Computed values

Ag16In15TaTe24Se8 (P1)
functional: r²SCAN+rVV10
E_f: -0.33 eV per atom

Ti₁₅RuN₈ (No. 44)
functional: r2SCAN
E_f: -1.38 eV per atom

3C-SiC (F-43m), no spin
functional: r2SCAN
E_f: -0.30 eV per atom
experiment: SiC (cubic, beta, F-43m): formation enthalpy = -65.3 kJ/mol (298.15 K)

CuIn₁₅Te₈S₁₆ (No. 8)
functional: HSEsol
E_f: -0.51 eV per atom

InNbO₄ (No. 12)
functional: r2SCAN
E_f: -2.46 eV per atom

Na₆PdSi₂ (No. 166)
functional: r2SCAN
E_f: -0.07 eV per atom

KBaTa₂O₆ (No. 225)
functional: r²SCAN+rVV10
E_f: -3.13 eV per atom

fcc Sc, spin-restricted
functional: r2SCAN
E_f: 0.10 eV per atom

Ga₄Sb₃As (No. 121)
functional: r²SCANh
E_f: -0.30 eV per atom

CaPt₅As (No. 123)
functional: r2SCAN
E_f: -0.55 eV per atom

Sb3AsTe6 (R3m)
functional: r²SCANh
E_f: -0.07 eV per atom

AgCd₂AlS₄ (No. 121)
functional: HSE06
E_f: -0.84 eV per atom

Tb₂Ti₂O₇ (No. 227)
functional: r2SCAN
E_f: -3.67 eV per atom

Sc₄Ge₂C (No. 139)
functional: PBEsol
E_f: -0.82 eV per atom

YZnGe (P63/mmc)
functional: r2SCAN
E_f: -0.78 eV per atom

HfAl₄C₄ (No. 164)
functional: r2SCAN
E_f: -0.41 eV per atom